Calculated properties

formula	space group	case	theory	remark	result
interstitial O in amorphous In-Ga-Zn oxide (In:Ga:Zn = 5:1:3)	-	at a site where it rests at charge 0 as a peroxide ion, with O bonded to Zn at 2.03 Å, In at 2.18 Å, In at 2.65 Å, and O bonded to In at 2.10 Å, In at 2.16 Å	r²SCAN	a learned potential made the glass; not checked against measurements, and a related check on crystals missed; a single hole may be bound too weakly; one site in one model	charge-state transition level (0/-) under the CBM 0.62 eV; charge-state transition level (-/2-) under the CBM 0.55 eV; charge-state transition level (0/-) referenced to the VBM 0.57 eV; charge-state transition level (-/2-) referenced to the VBM 0.64 eV
Ge_ad on free-standing ML h-BN	-	-	dielectric-dependent range-separated hybrid r²SCAN	the conduction band edge is a weakly bound state; such values missed their lab check	charge-state transition level (2+/+) under the CBM 7.92 eV; charge-state transition level (+/0) under the CBM 5.38 eV; charge-state transition level (0/-) under the CBM 1.54 eV
interstitial O in amorphous In-Ga-Zn-O with an In:Ga:Zn atomic ratio of 2:1:2	-	at a site where it rests at charge 0 as a peroxide ion, with O bonded to Ga at 2.12 Å, In at 2.23 Å, and O bonded to Ga at 1.94 Å, Zn at 1.97 Å	HISS	a learned potential made the glass; not checked against measurements, and a related check on crystals missed; one site in one model	charge-state transition level (0/2-) under the CBM 1.37 eV; charge-state transition level (0/2-) referenced to the VBM 1.94 eV
B-niobia	C2/c, No. 15	Ta_i	DD-RSH-CAM	a lower state may be missing; spin-orbit coupling matters here, and is left out; less sure for a partly filled d or f shell; an unsure finite-size correction; the guest may have taken a host atom's site; this method missed its lab check	charge-state transition level (5+/3+) under the CBM 0.78 eV
N_O in amorphous In-Ga-Zn-O (In:Ga:Zn = 2:2:1)	-	at an O site originally bonded to Ga at 1.85 Å, Ga at 1.86 Å, In at 2.25 Å	r²SCAN	a learned potential made the glass; not checked against measurements, and a related check on crystals missed; a single hole may be bound too weakly; one site in one model	charge-state transition level (+/0) under the CBM 0.40 eV; charge-state transition level (+/0) referenced to the VBM 0.89 eV
fluorine substituting for oxygen in amorphous gallium zinc oxide with Ga:Zn = 1:2	-	at an O site originally bonded to Ga at 1.89 Å, Ga at 1.95 Å, Zn at 2.09 Å, Zn at 2.15 Å	r²SCAN	a learned potential made the glass; not checked against measurements; one site in one model; may include the glass's own relaxation	charge-state transition level (+/-) under the CBM -0.41 eV
nitrogen substituting for oxygen in amorphous indium gallium oxide with In:Ga = 1:5	-	mean over 6 sites with 1 In + 2 Ga around the replaced O	HSE06	a learned potential made the glass; not checked against measurements, and a related check on crystals missed; the RPA puts such levels lower in energy	charge-state transition level (+/-) under the CBM 1.25 eV
H at an interstitial site in amorphous In-Si oxide (In:Si = 5:1 at. ratio)	-	155-atom sample no. 6	HSE06	a learned potential made the glass; not checked against measurements; the RPA puts such levels lower in energy	+1/-1 charge-state transition level measured downward from the CBM (each charge at its preferred site, non-hydride configurations excluded at -1) -1.12 eV; E_c − E(+1/-1), lowest-energy site for each charge state -0.55 eV
Cl_O in amorphous In-Ga-Zn-O (In:Ga:Zn = 3:1:1)	-	at an O site originally bonded to Ga at 1.83 Å, In at 2.07 Å, In at 2.20 Å	HISS	a learned potential made the glass; not checked against measurements; one site in one model; one of its charges may have a lower form; includes a lasting rearrangement of the glass	charge-state transition level (+/-) under the CBM -1.21 eV
nitrogen substituting for oxygen in amorphous gallium zinc oxide with Ga:Zn = 5:1	-	at an O site originally bonded to Ga at 1.84 Å, Ga at 1.88 Å, Ga at 1.90 Å	DD-PBE0	a learned potential made the glass; not checked against measurements, and a related check on crystals missed; one site in one model	charge-state transition level (+/-) under the CBM 2.27 eV; charge-state transition level (+/-) referenced to the VBM 2.43 eV
vacant O site in amorphous In–Hf oxide (In:Hf = 5:1)	-	mean over sites	HSE06	a learned potential made the glass; not checked against measurements; the RPA puts such levels lower in energy; leaves out sites that trap nothing, so probably too deep for the whole film; some of its traps are shallow in r2SCAN, and may ionise in a larger cell	charge-state transition level (2+/0) under the CBM -0.43 eV; CTL (+2/0) depth from the CBM, including any downhill hop at each charge -0.58 eV; (+2/0) level depth below E_C, both charge states fixed at one site -0.04 eV
2H-molybdenum(IV) sulfide	-	Ni_i	DD-RSH-CAM	a lower state may be missing; less sure for a partly filled d or f shell; a charge may not be stable; this method missed its lab check	charge-state transition level (2+/+) under the CBM 0.41 eV; charge-state transition level (+/0) under the CBM 0.22 eV
substitutional F at the O site in low-density amorphous InGaZnO4 (ρ = 5.53 g/cm³)	-	at an O site originally bonded to Ga at 1.90 Å, Zn at 2.02 Å, In at 2.11 Å, Zn at 2.12 Å	DD-PBE0	a learned potential made the glass; not checked against measurements; one site in one model; one of its charges may have a lower form; the ion has left its site, so it's more like an interstitial near a neutral vacancy; it settled at another place or with other bonds; includes a lasting rearrangement of the glass	charge-state transition level (+/-) under the CBM -0.08 eV